Computed values

crystal; symmetry; system; functional; remark; result
GaAl3PAs3; P3m1, no. 156; neutral P-on-Ga antisite defect, supercell of 32 atoms; MS-B86bl; -; calculated highest occupied to lowest unoccupied eigenvalue gap 0.025 eV
Mg2AgInS4; I-42m, no. 121; Bi substituting for S, 25% Bi substitution; DFT (LDA); -; calculated highest occupied to lowest unoccupied eigenvalue gap 0.000 eV
B1 ScN; -; Nb substituting for Sc, sublattice concentration 1/16; LDA (VWN); -; calculated highest occupied to lowest unoccupied eigenvalue gap 0.000 eV
Al2TeSe; P3m1, no. 156; Ge substituting for Al (site 2 of 4), sublattice concentration 1/16; PBEsol+D3(BJ); doubtful: the moment doesn't fit the electron count, so bands are partly filled on this k-mesh; calculated highest occupied to lowest unoccupied eigenvalue gap 0.000 eV
Mo4SSe6Te; Pm, no. 6; neutral missing Mo atom (site 3 of 4), supercell of 24 atoms; AK13; doubtful: the cell, or its vacuum, may be too small for this result; calculated highest occupied to lowest unoccupied eigenvalue gap 0.000 eV
AgAlSnSe4; Imma, no. 74; Si substituting for Al, sublattice concentration 1/4; DFT (PBEsol); -; calculated highest occupied to lowest unoccupied eigenvalue gap 0.000 eV
Hg2Zn5S6Te; R3m, no. 160; neutral missing S atom (site 5 of 6), supercell of 42 atoms; DFT (PBEsol); -; calculated highest occupied to lowest unoccupied eigenvalue gap 0.000 eV
Li2BaAs2; I4/mmm; Mg substituting for Li, 1 in 18; hybrid DFT (HSE06); -; "calculated highest occupied to lowest unoccupied eigenvalue gap 0.000 eV; highest spin magnetic moment among all atomic sites 0.027 μ_B"